Simulation summary

As<sub>2</sub>TeY<sub>3</sub> (space group P-3m1) / r²SCAN+rVV10 / Re(ε) at 633 nm 7.4 / imaginary permittivity ε″ at 633 nm 4.4